Simulation summary

compound & system & theory & remark & result \\
\hline
amorphous InZnO_x (In/Zn = 1/5) & Zn atom (bonded to 4 O; 3.59 Å from the defect) at an O vacancy (charge 0; the missing O was bonded to 2 In and 2 Zn; nearest metals In at 1.7 Å, Zn at 1.9 Å, Zn at 2.1 Å, In at 2.9 Å and Zn at 3.2 Å) & LAK on r2SCAN geometries & such values missed their lab check; a learned potential made the glass; it may ionize in a larger cell; the sign means little, as η is near 1 & quadrupole coupling C_Q of ⁶⁷Zn -8.5 MHz \\
amorphous GaZnO_x (Ga/Zn = 1/5) & Zn atom (neighbours O at 1.94, 1.96 and 2.02 Å; H at 1.73 Å; nearest metal Zn at 2.89 Å; 1.73 Å from the defect) at an O vacancy holding two H (charge +2; as one H on metal and a hydroxyl; the missing O was bonded to 4 Zn; nearest metals Zn at 1.9 Å, Zn at 2.0 Å, Zn at 2.4 Å, Zn at 2.7 Å and Zn at 3.5 Å) & LAK on r2SCAN geometries & such values missed their lab check; a learned potential made the glass & quadrupole coupling C_Q of ⁶⁷Zn -11.1 MHz; field-gradient asymmetry η 0.58 \\